compound & case & method & remark & vertical CTL (+1 → 0) referenced to the VBM of a-Si$_{3}$N$_{4}$ [eV] & energy gained by relaxing the defect in charge state 0 from the geometry of charge state +1 [eV] & vertical CTL (0 → +1) referenced to the VBM of a-Si$_{3}$N$_{4}$ [eV] & energy gained by relaxing the defect in charge state +1 from the geometry of charge state 0 [eV] & offset ΔQ of the potential energy minima in the configuration coordinate diagram, +1/0 [amu^½ Å] \\
\hline
N interstitial defect near the interface between SiO$_{2}$ and the underlying Si$_{3}$N$_{4}$ & d = 1.2 Å from interface 1 into a-SiO$_{2}$, bonding: 1 N (q = +3), 3 Si (q = -3) & DFT-HSE06 & one site in one model; the defect moves or rebonds away from this site; its depth differs with its charge; this method missed its lab check; includes rebonding & 2.04 & 1.39 & -0.25 & 0.90 & 2.0 \\